First-principles data

- Ta₃Al₂C (P4₁32, no. 213), interstitial P atom: DFT-r2SCAN (remark: with the framework broken) binding energy of one added P atom -4.33 eV
- Pt₂Te (P6₃/mmc, no. 194), interstitial P atom: DFT-r2SCAN binding energy of one added P atom -0.28 eV, volume that one added P atom takes up 17.2 Å³, change of the cell's net moment with one P atom added 0.00 μB